Simulation summary

Q: What does r2SCAN+rVV10 give for YAlSe3 [Cmcm]?
A: The net magnetic moment μ is 0.00 Bohr magnetons per atom.

Task: estimate the DFT-r2SCAN result for ScTeBr [Pmmn].
Answer: net magnetic moment μ 0.00 Bohr magnetons per atom

Task: estimate the DFT-r2SCAN result for indium(III) oxide (In2O3) [Pbcn].
Answer: net magnetic moment μ 0.00 Bohr magnetons per atom

Task: estimate the DFT-r2SCAN result for MgPt5P [P4/mmm].
Answer: net magnetic moment μ 0.00 Bohr magnetons per atom

Task: estimate the r2SCAN+rVV10 result for ordered MgTe0.75Se0.25 [P-43m].
Answer: net magnetic moment μ 0.00 Bohr magnetons per atom

Task: estimate the DFT-r2SCAN result for HfZr5N5 [C2/m].
Answer: net magnetic moment μ 0.00 Bohr magnetons per atom

Q: What does r2SCAN+rVV10 give for AuSeO3 [P-1]?
A: The net magnetic moment μ is 0.00 Bohr magnetons per atom.

Task: estimate the DFT-r2SCAN result for WCoSi [Pnma] (remark: the magnetic order is undecided).
Answer: net magnetic moment μ 0.00 Bohr magnetons per atom

Task: estimate the r2SCAN+U+rVV10 result for MoBr3 [P63/mcm].
Answer: net magnetic moment μ 0.00 Bohr magnetons per atom

Q: What does DFT-r2SCAN give for NbW2B4 [Immm]?
A: The net magnetic moment μ is 0.00 Bohr magnetons per atom.

Task: estimate the r2SCAN+rVV10 result for Hg5Ga2Te8 [I-4m2].
Answer: net magnetic moment μ 0.00 Bohr magnetons per atom

Q: What does DFT-r2SCAN give for V3Zn2 [I4/mmm]?
A: The net magnetic moment μ is 0.00 Bohr magnetons per atom.

Q: What does DFT-r2SCAN give for FeAlO3 [R-3]?
A: The net magnetic moment μ is 0.00 Bohr magnetons per atom.
Measurements on FeAlO3 (orthorhombic, Pna21) find a saturation moment per atom of 0.08 μB (powder, approximate, spontaneous magnetization per Fe).

Task: estimate the DFT-r2SCAN result for LaYTe3 [Pnma].
Answer: net magnetic moment μ 0.00 Bohr magnetons per atom

Task: estimate the r2SCAN+U result for CuMg30MnO32 [P4/mmm] (remark: the magnetic order is undecided).
Answer: net magnetic moment μ 0.06 Bohr magnetons per atom

Task: estimate the DFT-r2SCAN result for Fe5Ga [Cmmm].
Answer: net magnetic moment μ 2.19 Bohr magnetons per atom